Calculated properties

## Au1 Cu4 O4 P1 [P-1]
r2SCAN+rVV10 results
theoretical band gap: 0.00 eV